Calculated properties

crystal  system  functional  remark  initial-state O 1s binding-energy shift (relative to its element's mean in the defect-free film) [eV]  initial-state O 1s binding-energy shift (relative to the same atom without the defect) [eV]
amorphous In-Zn-O with In:Zn = 2:1  O atom (bonded to 2 In and 1 Zn; to 3 In and 1 Zn without the defect; 3.93 Å from the defect) at interstitial H (charge -1; as a hydroxyl; nearest metals In at 2.4 Å, In at 2.6 Å, Zn at 2.7 Å, Zn at 2.7 Å and In at 2.8 Å)  DFT-r2SCAN  not checked against measurements; a learned potential made the glass; it may ionize in a larger cell; metals trap two of the electrons, and in HSE06 such forms are almost never as stable as charge +1; without the cell's charged background, about 0.2 eV higher per unit of positive charge; with the core hole its sign may differ  -0.38  -0.50